Calculated properties

When the band of the Si-O stretch of OH bonded to Si (mixed with the bend of OH bonded to Si; motion of the slab's own bonds; 5 modes per cell) at the reacting site before the step O-H* + Hf(MeCp)2Me(OMe) → O-Hf(MeCp)Me(OMe)* + MeCpH on α-cristobalite SiO2(101) with 4.9 single silanols per nm² (1.6 nm² cell) is calculated with r2SCAN+rVV10 (remark: not checked against measurements), the infrared band strength per cell for out-of-plane polarisation is 370 km/mol.
When the band of the rock of NH2 bonded to Hf (one mode per cell) at the reacting site before the step N-HfCl(NH2)2* + NH3 → N-Hf(NH2)3* + HCl (earlier: HfCl4 binds at N-H and loses Cl as HCl, then NH3 replaces the grafted group's Cl with NH2, releasing HCl (twice)) on β-Si3N4(0001) with 6.0 NH2 and 6.0 NH per nm² (1.5 nm² cell) is calculated with DFT-PBEsol (remark: not checked against measurements; less sure, as it couples to atoms that were held; rough, from few k-points), the integrated IR absorption intensity per cell, summed over both in-plane polarisations is 280 km/mol.
We ran DFT-PBEsol on the band of the Mo-Cl stretch of Cl bonded to Mo (mixed with the skeletal bend at Mo bonded to Cl, two O and Si; one mode per cell) at the reacting site after the step Si-H* + MoO2Cl2 → Si-MoO2Cl* + HCl on dimerized Si(100) slab (2×1 reconstruction, one terminal H per dimer atom) (cell area 1.2 nm²) (remark: not checked against measurements; another conformer than in r2SCAN+rVV10; the product may have lower forms; rough, from few k-points) and found that its integrated IR absorption intensity per cell, summed over both in-plane polarisations is 42 km/mol.